Within PBE, zinc-blende beryllium telluride (remark: of the electrons alone, at long wavelengths) is found to have a refractive index of 2.72 and a birefringence of 0.000. In the lab, it shows a refractive index of 2.65 (at 589 nm).
B2 cesium chloride was studied in PBE+D3 (remark: of the electrons alone, at long wavelengths), where its refractive index equals 1.68 and its birefringence equals 0.000. In the lab, it shows a refractive index of 1.6418 (cubic, at 589 nm, 298 K).
trirutile-type nickel tantalate (geometry optimized at the r²SCAN+U level) was studied in r2SCAN+U with independent particles and HSE06's gap, at 589 nm, where its refractive index equals 2.25 and its birefringence equals 0.0876.
Within HSEsol, B1 silver bromide (remark: of the electrons alone, at long wavelengths) is found to have a refractive index of 2.27 and a birefringence of 0.000. As measured, AgBr (Fm-3m) has a refractive index of 2.25 (face centered cubic, at 600 nm).